Computed values

[RPBE//r²SCAN+rVV10] Ru(0001) (clean surface), inhibitor layer of trimethylamine (bound by NMe3 → C3H8N* + ½ H2), 1.57 nm² supercell (remark: r2SCAN+rVV10 missed its lab check on layers' densities and losses): saturation coverage (until sites run out or further molecules gain over 1.1 eV less than the first) = 2.5 molecules per nm²
[optB88-vdW//r²SCAN+rVV10] Cu(111) (clean surface), inhibitor layer of hexamethyldisilazane (bound by SiMe3(NHSiMe3) → Si2C6H18N* + ½ H2), 1.48 nm² supercell (remark: r2SCAN+rVV10 missed its lab check on layers' densities and losses; the full layer is unfavourable at 200 °C and 100 Pa; this layer may not form): saturation coverage (until sites run out or further molecules gain over 0.5 eV less than the first) = 2.7 molecules per nm²
[rev-vdW-DF2//r²SCAN+rVV10] a-Al2O3 slab with 7.2 surface OH per nm², inhibitor layer of trichloro(propyl)silane (bound by Si(nPr)Cl3 + H* → SiC3H7Cl2* + HCl), 1.11 nm² supercell (remark: r2SCAN+rVV10 missed its lab check on layers' densities and losses; one patch of a glass that a learned potential made; the slab has a lower form): saturation coverage (until sites run out or further molecules gain over 0.8 eV less than the first) = 2.7 molecules per nm²
[RPBE//r²SCAN+rVV10] O-terminated TiN(111) with 1 ML O on the sites of the next N layer and H on 1/3 of the O atoms, inhibitor layer of trimethoxy(propyl)silane (bound by Si(nPr)(OMe)3 + H* → SiC5H13O2* + CH4O), 1.62 nm² supercell (remark: r2SCAN+rVV10 missed its lab check on layers' densities and losses): saturation coverage (until sites run out or further molecules gain over 0.5 eV less than the first) = 1.8 molecules per nm²
[r²SCAN+rVV10] a-SiO2 slab with 4.1 surface OH per nm², inhibitor layer of aniline (bound by aniline + OH* → C6H6N* + H2O), 1.45 nm² supercell (remark: this method missed its lab check on layers' densities and losses; one patch of a glass that a learned potential made; the full layer is unfavourable at 200 °C and 100 Pa; the slab has a lower form; this layer may not form): saturation coverage (until sites run out or further molecules gain over 0.5 eV less than the first) = 3.4 molecules per nm²
[r²SCAN+rVV10] a-HfO2 slab with 6.7 surface OH per nm², inhibitor layer of acetylacetone (enol) (bound by Hacac + OH* → C5H7O2* + H2O), 1.19 nm² supercell (remark: this method missed its lab check on layers' densities and losses; one patch of a glass that a learned potential made): saturation coverage (until sites run out or further molecules gain over 1.1 eV less than the first) = 3.3 molecules per nm²
[HSE06-D3(BJ)//r²SCAN+rVV10] amorphous Si3N4, surface groups: 4.3 NH2/nm² + 4.3 NH/nm², inhibitor layer of phenol (bound by phenol → C6H5O* + H*, opening a bond of the surface), 1.16 nm² supercell (remark: r2SCAN+rVV10 missed its lab check on layers' densities and losses; one patch of a glass that a learned potential made; sensitive to the site; the slab has a lower form): saturation coverage (until sites run out or further molecules gain over 0.6 eV less than the first) = 1.7 molecules per nm²
[rev-vdW-DF2//r²SCAN+rVV10] a-Ta2O5 slab with 4.7 surface OH per nm², inhibitor layer of ethanol (bound by EtOH + OH* → C2H5O* + H2O), 1.27 nm² supercell (remark: r2SCAN+rVV10 missed its lab check on layers' densities and losses; one patch of a glass that a learned potential made; the slab has a lower form): saturation coverage (until sites run out or further molecules gain over 0.7 eV less than the first) = 4.7 molecules per nm²
[RPBE//r²SCAN+rVV10] Pt(111) (clean surface), inhibitor layer of ethanol (bound by EtOH → C2H5O* + ½ H2), 1.67 nm² supercell (remark: r2SCAN+rVV10 missed its lab check on layers' densities and losses): saturation coverage (until sites run out or further molecules gain over 0.5 eV less than the first) = 3.6 molecules per nm²
[optB88-vdW//r²SCAN+rVV10] W(110) (clean surface), inhibitor layer of chlorotrimethylsilane (bound by SiMe3Cl → SiC3H9* + Cl*), 1.48 nm² supercell (remark: r2SCAN+rVV10 missed its lab check on layers' densities and losses; its electronic state is in doubt): saturation coverage (until sites run out or further molecules gain over 0.6 eV less than the first) = 2.0 molecules per nm²
[RPBE//r²SCAN+rVV10] disordered RuO2 on Ru(0001) with an OH density of 3.8 nm⁻² (ruthenium native-oxide model), inhibitor layer of (dimethylamino)trimethylsilane (bound by SiMe3(NMe2) + H* → SiC3H9* + C2H7N), 1.57 nm² supercell (remark: r2SCAN+rVV10 missed its lab check on layers' densities and losses; its electronic state is in doubt; one patch of a glass that a learned potential made): saturation coverage (until sites run out or further molecules gain over 0.7 eV less than the first) = 2.5 molecules per nm²
[optB88-vdW//r²SCAN+rVV10] bare Mo(110), inhibitor layer of p-toluidine (bound by toluidine → C7H8N* + ½ H2), 1.54 nm² cell (remark: r2SCAN+rVV10 missed its lab check on layers' densities and losses): saturation coverage (until sites run out or further molecules gain over 2.0 eV less than the first) = 2.0 molecules per nm²